First-principles data

| Formula | Symmetry | Case | Functional | Cell volume per atom [A^3/atom] |
|---|---|---|---|---|
| In3P2As | C222 | ε_[010] = +1.5%, uniaxial | PET-MAD-S 1.6 (machine-learned potential) | 26.7 |
| InAlO3 | R32 | - | PBEsol | 10.6 |